## zirconium lead oxide ZrPbO4 (space group I-4m2)
LDA results
hole effective mass mh* harmonically averaged over directions: 3.494 m_0

## ScCuSSe (space group P3m1)
rSCAN results
hole effective mass mh* harmonically averaged over directions: 0.490 m_0

## H2Pb2Se2BrCl (space group Cm)
rVV10 results
hole effective mass mh* harmonically averaged over directions: 0.806 m_0
largest normal-mode wavenumber at the simulation cell's Brillouin-zone center: 2268 cm⁻¹

## rubidium iridium sulfide RbIrS2 (space group R3m)
WC results
hole effective mass mh* harmonically averaged over directions: 0.944 m_0